First-principles data

r²SCAN predicts that Cu1 Hf1 Ir1 (space group Cmcm) has a shear modulus G of 68 GPa and a modulus of elasticity of 183 GPa. r²SCAN gives Cu1 Ni3 Y3 (space group Cmcm) a shear modulus G of 23 GPa and a modulus of elasticity of 63 GPa. r²SCAN predicts that TaVMo2B4 (space group Cm) has a shear modulus G of 216 GPa and a modulus of elasticity of 525 GPa. r²SCAN predicts that Nb3C2 (space group Immm) has a shear modulus G of 134 GPa and a modulus of elasticity of 336 GPa. r²SCAN gives Au3 Ca1 Ga3 (space group P2$_{1}$/m) a shear modulus G of 22 GPa and a modulus of elasticity of 60 GPa. r2SCAN+rVV10 gives LaTiSb3 (space group Pbcm) a shear modulus G of 41 GPa and a modulus of elasticity of 104 GPa. r²SCAN predicts that LaAg2Al2 (space group P4/nmm) has a shear modulus G of 34 GPa and a modulus of elasticity of 90 GPa. r²SCAN predicts that Ag16 Cu8 P7 Pt1 Se32 (space group P1) has a shear modulus G of 13 GPa and a modulus of elasticity of 36 GPa. r²SCAN predicts that Al1 F6 Li1 Sr1 (space group P$\bar{3}$1c) has a shear modulus G of 32 GPa and a modulus of elasticity of 82 GPa. When it is measured, the Young's modulus is 109 GPa (trigonal, 300 K). r²SCAN predicts that Ag2 Ge1 Hg1 S3 Se1 (space group Pc) has a shear modulus G of 14 GPa and a modulus of elasticity of 39 GPa. r²SCAN gives Pd2 Ru1 Ta1 (space group P4/mmm) a shear modulus G of 122 GPa and a modulus of elasticity of 314 GPa. r²SCAN gives B1 C2 Sc2 (space group I4/mmm) a shear modulus G of 78 GPa and a modulus of elasticity of 199 GPa. r2SCAN+rVV10 predicts that FeNbTe3 (space group P21/m) has a shear modulus G of 21 GPa and a modulus of elasticity of 50 GPa. r2SCAN+rVV10 predicts that As24 Cd15 Fe1 P8 Sn16 (space group P1) has a shear modulus G of 26 GPa and a modulus of elasticity of 69 GPa. r²SCAN gives Au1 Er1 Ge1 (space group P6$_{3}$mc) a shear modulus G of 51 GPa and a modulus of elasticity of 132 GPa. r2SCAN+U gives Dy1 Mn2 O5 (space group Pbam) a shear modulus G of 92 GPa and a modulus of elasticity of 235 GPa. r²SCAN gives Sr4Ti3Nb2O15 (space group R-3m) a shear modulus G of 116 GPa and a modulus of elasticity of 291 GPa. r²SCAN gives TlSc4Se3 (space group P63/mmc) a shear modulus G of 42 GPa and a modulus of elasticity of 108 GPa. GGA-PBEsol gives Hf1 N1 Ta1 (space group P4/nmm) a shear modulus G of 105 GPa and a modulus of elasticity of 275 GPa. r²SCAN gives Ni3 Si2 Y1 (space group C2/m) a shear modulus G of 83 GPa and a modulus of elasticity of 211 GPa. r2SCAN+D4 gives Ge2 Te3 (space group R$\bar{3}$m) a shear modulus G of 8 GPa and a modulus of elasticity of 21 GPa. r²SCAN predicts that Pb2Ir2O7 (space group Fd-3m) has a shear modulus G of 105 GPa and a modulus of elasticity of 263 GPa. r²SCAN gives Ba1 Ge1 O3 (space group P2$_{1}$/c) a shear modulus G of 30 GPa and a modulus of elasticity of 79 GPa. r2SCAN+D4 predicts that C2 O1 (space group Cmcm) has a shear modulus G of 104 GPa and a modulus of elasticity of 247 GPa.